Simulation summary

crystal  theory  remark  substitutional La energy relative to the most stable La site there [eV]  energy of the La_Rh–V_Rh pair relative to the most stable La state there [eV]
diffusion of lanthanum in bulk rhodium  RPBE  the same calculation in r2SCAN missed its lab check  0.00  0.68